DFT results

clean In0.5Ga0.5As(110) surface, surface As atom (bonded to 2 Ga and In, and to F of the adsorbate; 0.7 Å below the adsorbate-free surface's top heavy atom) beside reacted SF6 (split into F3S (with no bond to the surface), F (on In), F (on As) and F (on Ga)), 0.69 nm⁻² coverage | PBEsol ΔSCF on r²SCAN+rVV10 geometries (remark: its lab check passed, but had no case like this; the alloy is an ordered stand-in; its calibration, in a metal, may not carry over; other products may be lower) | binding energy E_b of the arsenic 3d5/2 level with respect to the vacuum level of the surface without adsorbates (calibrated to one measured line): 46.77 eV